gaseous InF(OH)2, name: fluorodihydroxoindium | binary-encounter-Bethe (BEB) theory on Hartree-Fock orbitals with an ωB97M-V threshold (remark: not checked against measurements) | total electron impact ionisation cross-section at 12 eV 0.0100 Å² | total electron impact ionisation cross-section at 15 eV 0.332 Å² | total electron impact ionisation cross-section at 20 eV 1.59 Å² | total electron impact ionisation cross-section at 30 eV 3.86 Å² | total electron impact ionisation cross-section at 50 eV 6.46 Å² | total electron impact ionisation cross-section at 70 eV 7.52 Å²
Al2O3/cation-terminated In0.5Ga0.5As(001), In atom (bonded to 3 As at 2.57 to 2.58 Å; 3.1 Å from the defect's centre; 3.7 Å into the In0.5Ga0.5As from the interface) at an As vacancy (charge +1; 1.9 Å into the In0.5Ga0.5As from the interface) in a stack | HSE06 ΔSCF (remark: atoms' shifts narrowly missed their lab check; one small model of the interface; the alloy is an ordered stand-in; not converged with the cell's size) | ΔBE (In 3d, same atom, with defect minus without) 0.58 eV
electron-induced loss of a singly charged chlorine cation from gas-phase CH3Cl leaving neutral CH3 and 2 free electrons | PBE0-D3(BJ)//ωB97X-D3(BJ) | thermochemical onset at 0 K 16.51 eV
wurtzite GaN with compensating vacancies on 4.17% of the cation sites and compensating vacancies on 4.17% of the N sites, stress-free, Ga46N46 cell, uniform polarization reversal through the layered hexagonal structure | r²SCAN (remark: not checked against measurements) | switching barrier Eb 376.1 meV per formula unit | end-point energy difference of the switching path (final minus initial) at fixed dopant arrangement 0.0 meV per formula unit
Ir(C2H5)Cl2* dissociation into IrCl2* and C2H5* on Ir(111) | rev-vdW-DF2 (remark: this method puts whole depositions too far uphill; a bond is so stretched that an adsorbate may be little more than its pieces) | ΔEr (each adsorbed species calculated separately) -0.18 eV
a free-standing (10-10) film of 8 cation layers cut from wurtzite (P63mc) AlN, bare | r2SCAN+rVV10 (remark: not checked against measurements) | interlayer separation Δz between cation planes 1 and 2 (plane 1 at the surface, two-face average) 2.614 Å | interlayer separation Δz between cation planes 2 and 3 (plane 1 at the surface, two-face average) 2.675 Å | interlayer separation Δz between cation planes 3 and 4 (plane 1 at the surface, two-face average) 2.684 Å | interlayer separation Δz between cation planes 4 and 5 (plane 1 at the surface, two-face average) 2.686 Å
LiTaO3 (R3c), LiNbO3 prototype, fully relaxed shear in the (0001)[-1100] slip system | PBEsol (remark: past the first instability in r2SCAN) | shear force per unit deformed area at 17.5% shear strain 12.6 GPa | shear force per unit deformed area at 18.4% shear strain 12.6 GPa | shear force per unit deformed area at 19.2% shear strain 12.6 GPa | shear force per unit deformed area at 21% shear strain 12.9 GPa | shear force per unit deformed area at 24.5% shear strain 12.6 GPa | shear force per unit deformed area at 28% shear strain 10.9 GPa
F-substituted ZnO (P63mc, O-site dopant fraction 2.78%, dopant concentration 1.2×10²¹ cm⁻³), periodic dopants in the neutral charge state, lattice vectors of the r2SCAN-relaxed undoped host, spin-orbit effects omitted | HSE06 on r2SCAN geometries (remark: not checked against measurements) | free-electron-to-donor ratio n/ND 1 | theoretical undoped band-gap energy Eg0 2.514 eV